Calculated properties

When the (100) surface of BaZrN2 in P4/nmm (10.3 Å film) is calculated with r2SCAN meta-GGA, the electron affinity is 1.15 eV. When trigonal SnAlBaH (11-20) in #156 (9.1 Å film) is calculated with r2SCAN+rVV10, the electron affinity is 3.31 eV.